Calculated properties

crystal & system & method & clamped-ion dielectric permittivity ε(∞) \\
\hline
dolomite CaMg(CO3)2 & using r2SCAN+D4 cell and atomic positions & r²SCAN & 2.66 \\
wolframite-type MgMoO4 & - & HSE06+D3 & 4.22 \\